PBEsol on HSE06 geometries run on monoclinic HfO2 (space group P21/c), Ba on Hf's site next to N on O's site, charge +2, spin 1/2, on the O site with 3 Hf at a mean 2.08 Å, about C1 symmetry, nucleus: O with 3 Hf at 2.10 to 2.16 Å, 2.65 Å from the atom with the most spin finished: isotropic ¹⁷O hyperfine coupling a = -2.29 MHz, axial ¹⁷O hyperfine coupling b (A∥ = a + 2b) = -3.14 MHz, quadrupole coupling eQVzz/h of ¹⁷O = 0.96 MHz, net spin on the atom (in its Voronoi cell) = 0.020 electrons